DFT results

1. CaPtIn3 (space group #107): r2SCAN meta-GGA ε1 at 633 nm -2.8, optical dielectric constant (imaginary part, 633 nm) 16